DFT results

When PuB$_{12}$ (001) (Fm-3m) (3.7 Å film) is calculated with r²SCAN, the work function is 5.9 eV.

We ran r²SCAN on Zr$_{2}$MnCu (110) (P4/mmm) (4.5 Å film) and found that its work function is 3.8 eV.

When a free-standing 2D crystal of HfSbTe$_{4}$ (C2/m) (2 layers) is calculated with optB86b-vdW, the work function is 5.3 eV.

When MgZrPdZn (110) (F-43m) (4.6 Å film) is calculated with WC, the work function is 3.4 eV.

When IrCoPtAl (110) (P4mm) (3.9 Å film) is calculated with PBEsol, the work function is 5.1 eV.

We ran HSE03 on the (110) surface of PdNi4 (I4/m) (4.0 Å film) and found that its work function is 4.2 eV.

We ran LDA on Ti$_{3}$Zn$_{2}$Ga (100) (Cmmm) (4.0 Å film) and found that its work function is 4.0 eV.

We ran PBEsol on Ca$_{4}$AlSn$_{3}$ (101) (I4/mcm) (5.3 Å film) and found that its work function is 2.9 eV.